Ir3Co (Pm-3m) | LDA+SOC (remark: doubtful) | average v_F: 3.645 10⁵ m/s